Simulation summary

- cubic CdTe, tin substitutional on cadmium (SnCd), 1 out of 16: CAM-B3LYP theoretical max. energy gap near EF 3.343 eV, theoretical E_gap (HOMO-LUMO) 3.343 eV; vs experimental value: undoped CdTe (F-43m): band gap 1.5 eV (bulk)
- PbF₃, slab model of the (001) surface, thickness ≈ 9 Å, Cl substituted for the outermost F: r2SCAN IP 8.23 eV
- ordered Hg₀.₅Zn₀.₅Se (I4̄2d): HSE12s cell volume per atom 25.9 Å^3/atom
- CrB-type ZrSi, indium substitutional on silicon (InSi), 1 out of 12: HISS density of states within about 0.4 eV of the Fermi energy 0.241 states/eV per atom
- Sr2TeBr2 (R-3m), sheet, 1 layer: r²SCAN+D3(BJ) E_form -2.33 eV/atom
- Mg₄Ag₃Sn(112̄0) surface (R3̄m), slab thickness = 11.8 Å: r²SCAN+D3(BJ)-ATM+SOC density of states within about 0.2 eV of the Fermi energy 0.341 states/eV per atom
- Eu₂PBr(112̄0) surface (R3̄m), slab thickness = 6.3 Å: HSE06 (remark: doubtful) theoretical VBM–CBM gap 0.56 eV
- Co4CuAl5 (P4/mmm), (101) surface, 11.1 Å film: HSE12s net magnetization 0.59 μB/atom